As measured, Ag (Fm-3m) has a Young's modulus of 79 GPa (polycrystal, 291 K, worked, static or longitudinal vibrations) and a transverse speed of sound of 1.656 km/s (298 K, quasi-isotropic). As measured, Ag (fcc) has a longitudinal speed of sound of 3650 m/s (mode not stated in source). As measured, Ag (fcc, Fm-3m) has a shear modulus of 30 GPa and a Poisson's ratio of 0.37 (annealed). According to PET-OMAD-S (machine-learned potential), hcp Ag (P63/mmc) (started as hcp) has a Voigt–Reuss–Hill shear modulus of 40.87 GPa, an isotropic Young's modulus in the Voigt–Reuss–Hill (VRH) scheme of 109.6 GPa, an energy relative to fcc of 6.94 meV per atom, a VRH Poisson's ratio of 0.341, a speed of sound (longitudinal, polycrystalline) of 3.965 km s⁻¹ and a shear sound speed (polycrystalline) of 1.948 km s⁻¹.
At the PET-OMAD-S (machine-learned potential) level, LiAl (Fd3̄m, No. 227) (at the lattice parameters of LiZn) shows a Voigt–Reuss–Hill shear modulus of 43.77 GPa, an isotropic Young's modulus in the Voigt–Reuss–Hill (VRH) scheme of 110.2 GPa, a stiffness matrix element C11 of 105.0 GPa, a stiffness matrix element C12 of 62.07 GPa, a stiffness matrix element C44 of 70.27 GPa and a VRH Poisson's ratio of 0.259.
At the PET-OMAD-S (machine-learned potential) level, ordered Zr₀.₂₅Ti₀.₇₅O₂ (C222, No. 21) shows a Voigt–Reuss–Hill shear modulus of 46.10 GPa, an isotropic Young's modulus in the Voigt–Reuss–Hill (VRH) scheme of 127.6 GPa, a max. Γ phonon freq. (computed cell) of 806.6 cm^-1, a mixing energy relative to TiO₂ and ZrO₂ in the I41/amd structure of 19.18 meV per atom, a VRH Poisson's ratio of 0.384 and a speed of sound (longitudinal, polycrystalline) of 7.662 km s⁻¹.
At the MACE-MPA-0 (machine-learned potential) level, RbO3Cl (R3m) (on the lattice of RbO3Br) (remark: doubtful: it relaxed to a cell whose proportions differ from the given one's by over 8%) shows a Voigt–Reuss–Hill shear modulus of 6.71 GPa, an isotropic Young's modulus in the Voigt–Reuss–Hill (VRH) scheme of 17.60 GPa, a stiffness matrix element C11 of 28.08 GPa, a stiffness matrix element C12 of 8.40 GPa, a stiffness matrix element C13 of 13.49 GPa and a stiffness matrix element C33 of 15.80 GPa.
At the GGA-PBEsol level, ordered Sc₀.₅Al₀.₅N (R3̄m, No. 166) (-0.8% isotropic strain within the (0001) plane) shows a Voigt–Reuss–Hill shear modulus of 171.8 GPa, an isotropic Young's modulus in the Voigt–Reuss–Hill (VRH) scheme of 418.0 GPa, a stiffness matrix element C11 of 502.9 GPa, a stiffness matrix element C12 of 136.7 GPa and a stiffness matrix element C13 of 100.5 GPa.
According to GGA-PBEsol, CdSc₂Se₄ (I4̄, No. 82) has a Voigt–Reuss–Hill shear modulus of 7.99 GPa, an isotropic Young's modulus in the Voigt–Reuss–Hill (VRH) scheme of 21.42 GPa, a stiffness matrix element C11 of 28.11 GPa, a stiffness matrix element C12 of 18.79 GPa and a stiffness matrix element C13 of 19.57 GPa.
According to GGA-PBEsol, Sr2NH (R-3m) (+1.2% uniaxial strain along [11-20]) has a Voigt–Reuss–Hill shear modulus of 31.25 GPa, an isotropic Young's modulus in the Voigt–Reuss–Hill (VRH) scheme of 75.54 GPa, a strain energy Es of 0.790 meV per atom, an applied uniaxial stress (σ > 0 for tension) of 1.144 GPa and a VRH Poisson's ratio of 0.209.
According to MACE-MPA-0 (machine-learned potential), ZrSiC2 (P3m1) has a Voigt–Reuss–Hill shear modulus of 28.31 GPa, an isotropic Young's modulus in the Voigt–Reuss–Hill (VRH) scheme of 79.76 GPa, a stiffness matrix element C11 of 205.1 GPa, a stiffness matrix element C12 of 112.5 GPa, a stiffness matrix element C13 of 109.0 GPa and a stiffness matrix element C33 of 240.8 GPa.
At the GGA-PBEsol level, Ba2NH (R-3m) (-0.5% biaxial strain in the (0001) plane) shows a Voigt–Reuss–Hill shear modulus of 21.49 GPa, an isotropic Young's modulus in the Voigt–Reuss–Hill (VRH) scheme of 54.18 GPa, a stiffness matrix element C11 of 76.47 GPa, a stiffness matrix element C12 of 25.38 GPa and a stiffness matrix element C13 of 20.57 GPa.
At the PET-OMAD-S (machine-learned potential) level, TiAu₂Al (Fm3̄m, No. 225) shows a Voigt–Reuss–Hill shear modulus of 27.93 GPa, an isotropic Young's modulus in the Voigt–Reuss–Hill (VRH) scheme of 78.66 GPa, a stiffness matrix element C11 of 154.6 GPa, a stiffness matrix element C12 of 137.2 GPa, a stiffness matrix element C44 of 57.66 GPa and a VRH Poisson's ratio of 0.408.
At the PET-OMat-S (machine-learned potential) level, Heusler LiNi₂Ge shows a Voigt–Reuss–Hill shear modulus of 36.04 GPa, an isotropic Young's modulus in the Voigt–Reuss–Hill (VRH) scheme of 99.03 GPa, a stiffness matrix element C11 of 137.2 GPa, a stiffness matrix element C12 of 127.9 GPa, a stiffness matrix element C44 of 98.92 GPa and a VRH Poisson's ratio of 0.374.
At the GGA-PBEsol level, Ca₂As (I4/mmm, No. 139) shows a Voigt–Reuss–Hill shear modulus of 32.62 GPa, an isotropic Young's modulus in the Voigt–Reuss–Hill (VRH) scheme of 77.26 GPa, a stiffness matrix element C11 of 74.56 GPa, a stiffness matrix element C12 of 13.27 GPa, a stiffness matrix element C13 of 20.85 GPa and a stiffness matrix element C33 of 119.0 GPa.